Simulation summary

[r2SCAN+rVV10] RhI2Cl (space group Cmc2_1): crystallographic density Dx = 5.49 g/cm3, energy above the lowest-energy combination of other phases = 15 meV/atom, energy of cohesion = 3.05 eV/atom
[DFT-PBEsol] BaIn6 (space group Cmmm): net spin moment = 0.00 μB/atom
[DFT-PBEsol] LaNi2P2 (space group I4/mmm): full-QHA αV/3 at room temperature (PBEsol) = 17.3 10⁻⁶/K, proportion of the expansion from γ > 0 modes offset by γ < 0 modes at room temperature in PBEsol = 0.0 %, B(0 K)·[αV(300 K)/3]² calculated with PBEsol = 28.4 J/(m³ K²)
[r2SCAN+D4] FeOCl-type ZrNI: mh* along the lightest direction = 0.19 m₀, mh* along the heaviest direction = 1.75 m₀, splitting between the top two valence bands at the VBM = 0.22 eV, hole effective mass averaged in the layer plane = 0.35 m₀